Task: estimate the PBE0-D3(BJ)//ωB97X-D3(BJ) result for Br⁻ formation from gaseous SiHFBr2 by electron-induced ion-pair dissociation, leaving SiHFBr⁺ (remark: not checked against measurements).
Answer: thermodynamic threshold (T = 0 K) 8.74 eV

Task: estimate the B2GP-PLYP-D3(BJ)//ωB97X-D3(BJ) result for the gas-phase dissociative ionization e⁻ + GaMe(OH2) → GaMe⁺ + H2O + 2 e⁻ (remark: not checked against measurements).
Answer: thermodynamic threshold (T = 0 K) 7.96 eV